Q: What does HSE give for F5 Li9 O4 Pd2 in Immm?
A: The computed smallest valence-to-conduction band separation at the same k-point is 4.08 eV.